Task: estimate the r2SCAN+rVV10 result for Pa2PBr2 (C2/m).
Answer: formation energy -1.4 eV atom⁻¹

Task: estimate the r2SCAN+rVV10 result for Ba4SnSb4 (P42/nmc).
Answer: formation energy -1.1 eV atom⁻¹

Task: estimate the r2SCAN result for orthorhombic Pd2Au2Sn (Imma, #74).
Answer: nearest-neighbour bond length d(Pd–Sn) 2.80 Å, smallest gold–gold separation d_min 2.83 Å and nearest-neighbour bond length d(Pd–Au) 2.83 Å

Q: What does r2SCAN give for BaSrMgAg (Amm2)?
A: The Ba 5p orbital occupancy per atom is 6.0, the band center ε_5p − E_F of occupied Ba states is -14.45 eV, the Ag 4d orbital occupancy per atom is 9.9 and the band center ε_4d − E_F of occupied Ag states is -4.95 eV.

Task: estimate the r2SCAN+U shifted to the HSE06 gap result for trigonal K3Zn2NiF9 (P-3m1, #164).
Answer: direct absorption edge (α = 1 μm⁻¹) 6.61 eV, calculated blueshift of the absorption onset from the bandgap 0.34 eV, direct absorption edge (α = 10 μm⁻¹) 7.27 eV, linear absorption coefficient (direct transitions, 589 nm) 0.00 per μm and theoretical maximum power conversion efficiency of a 0.5 μm thick solar cell from direct absorption 0.0 %

Q: What does r2SCAN+U give for KMnPaO5 (C2/c)?
A: The nearest-neighbour bond length d(Mn–O) is 1.78 Å, the nearest-neighbour bond length d(Pa–O) is 2.12 Å and the nearest-neighbour bond length d(K–O) is 2.58 Å.

Q: What does r2SCAN give for huntite-type LaSc3(BO3)4?
A: The magnitude of e²qQ/h at the Sc site is 25.4 MHz and the highest Sc NQR frequency is 5.36 MHz.

Task: estimate the r2SCAN+U result for Sr4TaVO8 (Cmmm).
Answer: abs(m_spin) on V (SOC) 1.47 Bohr magnetons